Simulation summary

Compound & Space group & observed & Method & Result \\
\hline
CeRhSi$_2$ & Cmcm & - & DFT (r2SCAN) & density 6.70 g/cm³; energy above competing phases 14 meV/atom; cohesive energy 5.66 eV/atom; states at Fermi level 0.87 per eV per atom \\
CoNiSb$_6$ & C2/m & - & r²SCAN+rVV10 & bulk modulus 89 GPa \\
cubic STO & - & density = 5.13 g/cm³ (specific gravity) & r²SCAN+U+rVV10 & density 5.13 g/cm³ \\
Al$_{24}$In$_8$P$_{31}$Sb & R3m & - & r²SCANh & theoretical band gap with spin-orbit coupling 2.23 eV; density 3.15 g/cm³; energy above competing phases 28 meV/atom \\
YAlC & Cmcm & - & r²SCAN+D4 & elongation of the equilibrium shape 1.06; flatness of the equilibrium shape 1.05; share of the equilibrium shape on its main form of face 45 %; mean surface energy of the equilibrium shape 1.54 J/m²; formation energy of a 5 nm particle -0.309 eV per atom; sphericity of the equilibrium shape 0.89 \\
Fe$_5$Ge (0001) & P-3m1 & - & DFT (r2SCAN) & surface energy 1.95 J/m² \\
Ag$_4$Ga$_3$O$_{32}$S$_8$Sc & C2/m & - & r²SCANh & energy of formation -1.57 eV per atom \\
Al$_7$GaLa$_{24}$O$_{48}$ & Cm & - & hybrid DFT (HSE06) & density 5.84 g/cm³; energy above competing phases 18 meV/atom \\